harmonic transition-state theory on optB88-vdW//rev-vdW-DF2 run on the reaction cyclo[C(CH2CH3)CH2CH2CHCH]* → EtCpH* + H* on Ni/Si-terminated NiSi(010) (axes b < a < c), EtCpH: 1-ethylcyclopentadiene (remark: the same calculation in rev-vdW-DF2 missed its lab check on barriers) finished: base-10 logarithm of the forward reaction rate constant in s⁻¹ at 200 °C = 8.1, base-10 logarithm of the forward reaction rate constant in s⁻¹ at 300 °C = 8.9, base-10 logarithm of the forward reaction rate constant in s⁻¹ at 400 °C = 9.5, log10 of the reverse reaction rate per site in s⁻¹ at unit coverages and 300 °C = 3.6